First-principles data

With r2SCAN, we obtain for substitutional C at a Si site of the coincidence interface joining Si-terminated CoSi2(111) to N-terminated wurtzite AlN(000-1) (most stable site, one solute atom per 1.10 nm², matched at 9:13 surface cells, rotated by 13.9°, AlN strained by 0.7% and 0.7%) (remark: an idealized interface, with no sites tried inside the AlN) a shortest C-N distance from the solute of 1.40 Å, a shortest C-Co distance from the solute of 1.81 Å, a Bader charge of the C solute of -0.08 e and a Voronoi volume of the C solute of 9.9 Å³.